First-principles data

Within GGA-PBE, a (111)-oriented surface of NiMo3 (space group Pm-3m, #221) (8.8 Å film) (remark: doubtful: it includes the strain energy of another functional's geometry) is found to have a γ_surf of 2.58 J m-2.

Within PET-OMat-S (machine-learned potential), a (110)-oriented surface of zircon-type VBiO4 (5.2 Å film) is found to have a γ_surf of 0.41 J m-2.

Within SCAN, a (110)-oriented surface of SrB6 (space group Pm-3m, #221) (5.9 Å film) (remark: doubtful: it includes the strain energy of another functional's geometry) is found to have a γ_surf of 3.01 J m-2.

Within GGA-PBE, a (001)-oriented surface of Y2La4O9 (space group C2/m, #12) (8.8 Å film) is found to have a γ_surf of 0.54 J m-2.

Within r2SCAN meta-GGA, a (11-20)-oriented surface of ordered AlP0.5As0.5 (space group R3m, #160) (7.9 Å film) (remark: doubtful: it includes the strain energy of another functional's geometry) is found to have a γ_surf of 0.92 J m-2.

A (001)-oriented surface of rock-salt PbSe (15.2 Å film) was studied in RPBE (remark: doubtful: it includes the strain energy of another functional's geometry), where its γ_surf equals 0.09 J m-2.

A (001)-oriented surface of Sb3N5 (space group Cmcm, #63) (10.4 Å film) was studied in GGA-PBE (remark: doubtful: it includes the strain energy of another functional's geometry), where its γ_surf equals 1.36 J m-2.

Within GGA-PBE, the (001) surface of LuNbO4 (space group P2/c) (7.8 Å film) is found to have a γ_surf of 0.86 J m-2.

The (11-20) surface of In2Al3P4As (space group R3m) (8.0 Å film) was studied in GGA-PBEsol, where its γ_surf equals 0.77 J m-2.

A (100)-oriented surface of Ni2BaP2 (space group I4/mmm, #139) (7.9 Å film) was studied in GGA-PBE, where its γ_surf equals 0.76 J m-2.

Within GGA-PBE, a (010)-oriented surface of ordered RuP0.5As0.5 (space group Pmc21, #26) (6.5 Å film) is found to have a γ_surf of 1.89 J m-2.

A (100)-oriented surface of beta-Sn (space group I41/amd, #141) (11.7 Å film) was studied in optB86b-vdW (remark: doubtful: it includes the strain energy of another functional's geometry), where its γ_surf equals 0.59 J m-2. In the lab, Sn (I41/amd) shows a mean surface energy of 0.673 J/m² (at melting point, in vacuum, zero creep).

A (101)-oriented surface of CdCaF4 (space group P4/mmm, #123) (12.7 Å film) was studied in GGA-PBE, where its γ_surf equals 0.34 J m-2.

The (010) surface of GeSiO4 (space group P21/c) (8.7 Å film) was studied in rigid-ion Morse (force field), where its γ_surf equals 1.89 J m-2.

Within PET-MAD-S 1.6 (machine-learned potential), a (100)-oriented surface of Al4CuRh (space group I422, #97) (5.9 Å film) is found to have a γ_surf of 1.73 J m-2.

The (010) surface of Co2AgCu (space group Cm) (3.9 Å film) was studied in GGA-PBEsol, where its γ_surf equals 1.92 J m-2.